Calculated properties

Q: What does DFT-HSE06 give for La$_{3}$Sb$_{5}$O$_{12}$ (space group I-43m)?
A: The formation energy per atom is -2.2 eV atom⁻¹.

Task: estimate the an optimally tuned hybrid (PBE-based, with a spin-orbit correction) result for zirconium tin oxide (Zr$_{3}$SnO$_{8}$) (space group P2).
Answer: computed E$_{g}$,dir − E$_{g}$,fund (OT hybrid functional) 0.13 eV

Task: estimate the DFT-r2SCAN result for intermetallic ZrCuSn$_{2}$ (space group P4/nmm) (remark: −0.56 eV on another face).
Answer: meta-GGA (r2SCAN) adsorption energy for *H 0.095 eV

Task: estimate the DFT-r2SCAN result for the (100) surface plane of NdCu4Al8 (space group I4/mmm).
Answer: meta-GGA (r2SCAN) adsorption energy for *H -0.59 eV

Task: estimate the DFT-r2SCAN result for zirconium tin selenide (Zr$_{5}$Sn$_{3}$Se) (space group P6$_{3}$/mcm).
Answer: cell volume per atom 22 A^3/atom

Task: estimate the r2SCAN+rVV10 result for stannite-type Cu$_{2}$ZnSnS$_{4}$.
Answer: density 4.66 g/cc, signed distance to the hull of all other phases (positive above) 7 meV atom⁻¹ and cohesive energy of the solid 3.77 eV atom⁻¹
Experiment gives Cu2ZnSnS4 (I-42m) a density of 4.567 g/cm³ (kesterite, powder, X-ray density, X-ray diffraction).

Q: What does r2SCAN+U give for the (310) surface of zincochromite (ZnCr$_{2}$O$_{4}$) (remark: may be polar)?
A: The surface energy γ is 2.0 J m-2.

Task: estimate the an optimally tuned hybrid (PBE-based, with a spin-orbit correction) result for AgH7C5O2 (space group P21/c).
Answer: computed E$_{g}$,dir − E$_{g}$,fund (OT hybrid functional) 0.08 eV

Q: What does r2SCAN+rVV10 give for P on S's site in RbYS2 (space group R-3m)?
A: The HR factor of the defect is 21.3 and the room-temperature spectral width of the acceptor emission is 0.42 eV.

Q: What does r2SCAN+rVV10 give for the (001) surface of CuIn3P2S2 (space group P-4m2)?
A: The χ (semilocal DFT) is 4.87 eV and the ionization potential (semilocal DFT) is 5.18 eV.

Q: What does DFT-r2SCAN give for the (10-10) intermetallic Y$_{6}$MnBi$_{2}$ surface (space group P-62m)?
A: The workfunction is 3.3 eV.

Q: What does DFT-r2SCAN give for the (001) intermetallic Nd$_{4}$Ni$_{3}$Ga surface (space group Pmm2) (slab: large)?
A: The meta-GGA (r2SCAN) adsorption energy for *O is -1.90 eV.

Q: What does PET-MAD, on structures that it relaxed and DFT didn't give for the (01-18) intermetallic MnNi$_{4}$Zn$_{3}$ surface (space group R-3m) (remark: on (01−18), with the saddle 0.95 eV below the gas)?
A: The H$_{2}$S dissociation barrier starting from the gas-phase molecule, with energies and relaxed structures from a machine-learned interatomic potential is 0.00 eV.

Q: What does DFT-r2SCAN give for the (210) surface of CsCl-type RhIn (space group Pm-3m)?
A: The surface energy γ is 1.4 J m-2.

Q: What does the study of a defect (r2SCAN+rVV10, against HSE06's band edges) give for interstitial N in TiS2 (space group R-3m)?
A: The defect formation energy at mid-gap under the most favorable growth conditions is 2.10 eV and the midgap interstitial formation energy E$_{form}$ relative to the elemental phase is 1.07 eV.

Task: estimate the DFT-r2SCAN result for the (001) Nb$_{15}$SiB$_{16}$ surface (space group Cmm2).
Answer: surface energy γ 2.9 J m-2